First-principles data

AgCoF3 in R-3c, rhombohedral, start: HSE06 by G0W0 from HSE06 -> E_g (G0W0/HSE06) 4.54 eV, spin-conserving E_g^dir (G0W0/HSE06) 4.58 eV, CBM exchange splitting (G0W0, HSE06 starting point) 0.00 eV, VBM exchange splitting ΔE_ex (G₀W₀/HSE06) 0.00 eV